Simulation summary

compound & system & method & remark & hole barrier (interface that the polarization points toward) [eV] \\
\hline
TaN/o-HfO₂/TaN stack in short circuit ((001)-oriented Pca2_1 film, N-terminated (111) electrodes) & film thickness 8 cation planes, misfit strain taken up by rock-salt TaN, sharp interfaces, no domain walls, P measured from cubic fluorite & TASK on r²SCAN+rVV10 geometries & the same calculation in HSE06 missed its lab check; an electrode reconstructed & 1.80 \\